Simulation summary

DD-r2SCAN run on zinc-blende ZnS [F-43m], Ni on Zn's site, net spin 2 μB at charge 0 and 1 μB at charge -1 finished: charge-state transition level (0/−) referenced to the VBM = 2.78 eV, charge-state transition level (0/−) under the CBM = 1.15 eV [measured: ZnS (phase not stated): defect level above the valence band = 2.48 eV (for Ni, single acceptor (0/-))]
HSE06 run on 4H-SiC, Be_{Si} defect, 4H polytype, charge -1, spin 1/2, on the hexagonal site of Si, about Cs symmetry, nucleus: C with 4 Si at 1.88 to 1.90 Å, 2.95 Å from the atom with the most spin finished: ¹³C Fermi contact term a = 11.5 MHz, anisotropic ¹³C HFC A_aniso (A∥ = A_iso + 2A_aniso) = 4.29 MHz, atomic spin population (Voronoi partitioning) = 0.038 electrons, site-projected net spin of s character (PAW sphere) = 0.002 electrons, p-projected spin magnetization within the atom's PAW sphere = 0.022 electrons
RPBE run on NbAl3 [I4/mmm, #139], D022 structure, uniaxial tension along [001] at a constant hydrostatic pressure of 8 GPa, all other stress components relaxed, stress and strain measured from the hydrostatic state finished: true stress σ at a tensile strain of 15% = 30.9 GPa, true stress σ at a tensile strain of 17.5% = 33.3 GPa
HSE06 on r2SCAN geometries run on amorphous-phase InGaZnO4, Zn atom (bonded to 4 O; 3.92 Å from the defect) at an O vacancy holding one H (charge -1; as H on metal; the missing O was bonded to 3 In and 1 Zn; nearest metals In at 1.7 Å, Zn at 1.7 Å, In at 2.1 Å, In at 2.5 Å and Ga at 3.6 Å) (remark: such values missed their lab check; a learned potential made the glass; it may ionize in a larger cell; metals trap two of the electrons, and in HSE06 such forms are almost never as stable as charge +1) finished: ⁶⁷Zn NQCC (C_Q) = 19.7 MHz
LDA run on vacancy-compensated La-doped Pca2₁ ZrO2, La on 6.25% of cation sites and vacancies on 1.56% of O sites, film orientation (001), -3% biaxial strain, single quasi-random Zr30La2O63 supercell, lowest unconstrained path located for switching 32 formula units (remark: not checked against measurements; the path passes a structure below both polar states) finished: polarization reversal barrier = 25.3 meV per formula unit
LC-ωPBE-D3(BJ)/SMD//B3LYP-D4 run on the aqueous cleavage of the Si-C bond of SiF3-CH2F (a cluster model of a low-k film, as made or after a plasma) by F⁻, 3 further explicit waters, etchant at 1 mol/L, associative path (remark: this method missed its lab check) finished: ΔG of the first intermediate (adduct) vs. separated reactants at 25 °C = -27.6 kJ mol⁻¹, ΔG of TS2 vs. separated reactants (Si–O formation, 25 °C) = -6.9 kJ mol⁻¹, Gibbs free energy of the second intermediate (adduct) relative to the separated reactants at 25 °C = -15.7 kJ mol⁻¹, relative free energy of the third TS with respect to the separated reactants, Si-C scission and H transfer at 25 °C = 92.5 kJ mol⁻¹, free energy of the product complex with respect to the isolated reactants at 25 °C = -130.8 kJ mol⁻¹
r2SCAN on HSE06 geometries run on tetragonal SrTiO3 [I4/mcm], Ni on Ti's site, charge -1, spin 1/2, about C1 symmetry (remark: some of the distortion may be the host's own) finished: spin population summed over all Ni atoms = 0.91 electrons, spin population summed over all O atoms = 0.04 electrons, spin population summed over all Sr atoms = 0.00 electrons, spin population summed over all Ti atoms = 0.05 electrons
r2SCAN run on monoclinic ZrO2 [P21/c, #14], Ge_{Zr}-Y_{Zr}, charge -1, atom: Ge with 6 O at 1.85 to 2.11 Å, part of the defect finished: ground-state Bader charge of Ge = 2.48 e
HSE06 run on alpha-Al2O3, Mg_{Al}-Zn_{Al}, charge -1, spin 1/2, about C1 symmetry, nucleus: O with 3 Al at 1.83 to 1.94 Å and 1 Zn at 1.92 Å, 3.92 Å from the atom with the most spin (remark: HSE06, which gave the structure, may spread the hole too far) finished: p-projected spin magnetization within the atom's PAW sphere = 0.057 electrons
harmonic transition-state theory on r2SCAN+rVV10//rev-vdW-DF2 run on reaction Al(EtCp)Cl2* → AlCl2* + (EtCp)* on Al/Ru-terminated RuAl(110) (remark: the same calculation in rev-vdW-DF2 missed its lab check on barriers; the slab's lower magnetic state isn't used) finished: log10 of the reverse rate coefficient in s⁻¹ per surface site at 300 °C, for unit coverages of the reacting species = 8.7, log10 γ at 300 °C, γ = reaction probability per gas-surface collision = 0.0
r2SCAN+rVV10 run on bare m-HfO2(001) surface, F atom (bonded to 2 Hf of the surface) of reacted F2 (split into 2 × F (on Hf)), adsorbate coverage of 0.95 per nm² (remark: the surface is metastable, as it has a lower form; other products may be lower) finished: shortest F–Hf bond length to the surface = 2.06 Å, maximum F–Hf bond distance to the substrate = 2.17 Å, height z (z = 0 at the top heavy atom of the adsorbate-free surface) = 0.1 Å
r2SCAN on r2SCAN+rVV10 geometries run on antipolar o-ZrO2 (001) film (Pbca, freestanding, 6 cation layers thick), Miller indices on a 10.1 × 5.3 × 5.1 Å lattice, bare, 1 Ti dopant(s) on Zr sites per 53 Å², dopants in cation layer 2 (remark: not checked against measurements; includes a lasting rearrangement of the host) finished: solution energy with chemical potentials set by rutile TiO2 and m-ZrO2 = 0.251 eV per Ti, doping-induced change in the vacuum level difference (dopant-side surface minus opposite surface) = 0.72 eV
optB88-vdW//rev-vdW-DF2 run on Si-covered Ir(100) surface (atomic Si adlayer), in-plane cell area 1.19 nm² (remark: lies above a mixture of thinner and denser layers in rev-vdW-DF2) finished: average formation energy per adsorbate at a coverage of 8.4 nm⁻², relative to gas-phase SiH4 and H2 = -1.73 eV
rev-vdW-DF2 run on surface decomposition of CH3CH2CH3* to CH3CH2CH2* + H* on the Al termination of Ni2Al3(10-11) (remark: not checked against measurements) finished: energy of reaction with all species adsorbed separately = -0.43 eV
r2SCAN run on amorphous ternary oxide containing indium and gallium in a mole ratio of 3 to 1, O atom (bonded to 3 In; to 4 In without the defect; 2.44 Å from the defect) at an O vacancy (charge 0; the missing O was bonded to 3 In; nearest metals In at 1.6 Å, In at 1.8 Å, In at 2.3 Å, Ga at 3.6 Å and In at 3.8 Å) (remark: not checked against measurements; a learned potential made the glass; with the core hole its sign may differ) finished: initial-state contribution to the O 1s binding energy shift from the average over O atoms in the defect-free film = -0.14 eV, change in the atom's initial-state O 1s binding energy on introducing the defect = 0.20 eV
HSE06 run on oxygen vacancy with incorporated hydrogen near the interface between amorphous ZrO2 and the amorphous Al2O3 beneath it, 1.9 Å from interface 1 on the amorphous Al2O3 side (remark: one site in one model) finished: total spin moment in charge state +1 = 0.00 μB, H–Al bond length, the shortest bond of the H atom, in charge state +1 = 1.652 Å, intrinsic atomic orbital charge, H atom, q = +1 = -0.27 e
PBEsol run on (101) surface of α-cristobalite SiO2 with 4.9 Q³ silanols/nm², band of the O-H stretch of hydrogen-bonded OH bonded to Si (one mode per cell) at the reacting site after the step O-Hf(C5H5)(OH)2* + H2O → O-Hf(OH)3* + CpH (earlier: HfCp(NMe2)3 binds at O-H and loses NMe2 as HNMe2, then H2O replaces the grafted group's NMe2 with OH, releasing HNMe2 (twice)), in-plane cell area of 1.6 nm² (remark: the product may have lower forms) finished: mean internuclear distance r of the bonds taking part in the stretch = 1.019 Å
PBEsol run on polar Pca2₁ phase of Hf0.25Zr0.75O2 with 3.12 cat.% Ti, zero stress, single Zr24Hf7TiO64 SQS, single domain, axis 1 ∥ long axis, axis 3 ∥ P (fluorite reference) (remark: not checked against measurements) finished: piezoelectric modulus d33 = -2.5 pm/V, piezoelectric modulus d31 = -3.7 pm/V, piezoelectric modulus d32 = -2.9 pm/V, piezoelectric modulus d15 = -4.3 pm/V, piezoelectric modulus d24 = 9.2 pm/V, effective piezoelectric coefficient d33,f of a clamped film along c = -4.51 pm/V
G0W0@ωB97X-D3(BJ)//ωB97X-D3(BJ) run on gaseous TePhCl, name: chloro(phenyl)tellurium (remark: not checked against measurements) finished: binding energy of occupied level 8 counted down from the HOMO, degenerate levels counted once = 13.2 eV, binding energy of occupied level 9 counted down from the HOMO, degenerate levels counted once = 14.0 eV, binding energy of occupied level 10 counted down from the HOMO, degenerate levels counted once = 14.9 eV, binding energy of occupied level 11 counted down from the HOMO, degenerate levels counted once = 15.4 eV, binding energy of occupied level 12 counted down from the HOMO, degenerate levels counted once = 15.8 eV, binding energy of occupied level 13 counted down from the HOMO, degenerate levels counted once = 17.3 eV
r2SCAN on HSE06 geometries run on beta-Ga2O3 [C2/m], Mo on Ga's site, charge +1, spin 1, on the Ga site with 6 O at a mean 2.00 Å, about C1 symmetry, nucleus: Ga with 4 O at 1.82 to 1.87 Å, 3.36 Å from the atom with the most spin finished: C_Q(⁶⁹Ga) = 19.2 MHz, atomic spin population (Voronoi partitioning) = 0.007 electrons
HSE06 run on single oxygen vacancy co-decorated with H and F near the amorphous SiO2/amorphous InGaZnO4 heterointerface, 1.6 Å from interface 1 on the amorphous SiO2 side (remark: one site in one model; includes a wider rearrangement of the stack; not checked against measurements) finished: ΔE_b (positive if bound) vs. free H and F atoms, charge +2 in both initial and final states = 8.48 eV, H + F binding energy vs. free atoms, positive when bound, E_F at the a-InGaZnO4 VBM = 8.48 eV, energy gained on binding an isolated hydrogen atom and an isolated fluorine atom, Fermi level at mid-gap of amorphous InGaZnO4 = 8.48 eV, H+F co-passivation binding energy relative to one free atom of each (positive if bound), E_F = E_VBM + E_g of amorphous InGaZnO4 = 8.48 eV
ωB97M-V//r2SCAN+rVV10 run on LaF3(0001), ligand transfer F* + GaCl3 → Cl* + GaFCl2, which hands Cl to a top La atom (originally bonded to 9 F), surface area of 1.33 nm² per cell (remark: r2SCAN+rVV10 missed its lab check on barriers; a higher saddle may lie on the way; a lower path may exist; a more strongly bound state lies off this path) finished: overall barrier including desorption (largest rise from any state to a later one) = 1.90 eV
r2SCAN+rVV10 run on amorphous Zn2SiO4, reaction Si-O + CH3OH → Si-OCH3 + H-O of one molecule with one Si-O bond, mean over 3 typical bonds (remark: this method missed its lab check on reaction energies; a learned potential made the glass; the search is unsure in glasses with a metal; at some sites the attacked bond doesn't fully break; at some sites it includes a lasting rearrangement of the glass) finished: energy change on reaction, starting from the free gas and the gas-free glass (negative when favoured) = 1.85 eV
DD-PBE0 on HSE06 geometries run on B4 ZnO, Mo_{Zn} defect, charge +3, spin 1/2, about Cs symmetry, nucleus: Zn with 4 O at 1.95 to 2.09 Å, 3.46 Å from the atom with the most spin, mean of 2 alike finished: ⁶⁷Zn electric quadrupole coupling e²qQ/h = 18.7 MHz, atomic spin population (Voronoi partitioning) = 0.005 electrons